formula; space group; case; functional; calculated widest gap near the Fermi level [eV]; calculated gap between filled and empty levels [eV]; expt.
NiSnO3; No. 161; -; PBEsol+U; 1.740; 1.740; -
zinc-blende SiGe; F-43m; -; DFT-PBEsol; 0.468; 0.468; Si0.5Ge0.5 (alloy, amorphous): optical gap 1.43 eV (film, hydrogenated a-Si,Ge:H, about 50 at.% Ge, magnetron sputtered, Tauc plot)
CdP2; Pna21; -; DFT-PBEsol; 1.343; 1.343; CdP2 (phase not stated): band gap 2.02 eV
RbSnSe2S; P-1; Te substituting for S, 25% Te; hybrid DFT (HSE06); 2.009; 2.009; -